Compound, Space group, Case, Functional, Remark, Result
tetragonal TiAu3Zn2, P4/mmm, "(110) slab, 10.8 Å slab", PBEsol, -, surface energy 1.3 J/m²
Nb4WSe10, Cm, "neutral Se vacancy (site 3 of 10), 45-atom cell, from the pure elements", PET-OMAD-S (machine-learned potential), doubtful: it includes the strain energy of another functional's geometry, defect formation energy 3.6 eV